Simulation summary

When the Cl–Ta complex (Cl_O–Ta_Zr) in m-zirconium(IV) oxide (charge 0, spin 1, on the O site with 3 Zr at a mean 2.09 Å, about C1 symmetry, nucleus: Ta with 6 O at 2.10 to 2.22 Å and 1 Cl at 2.36 Å, part of the defect and with the most spin) is calculated with PBEsol on HSE06 geometries (remark: transition-metal guests' couplings missed their lab check; the orbital term is left out, and may be large; the isotropic part lacks core polarization), the dipolar hyperfine coupling constant of ¹⁸¹Ta (T in A∥ = a_iso + 2T) is 16.5 MHz.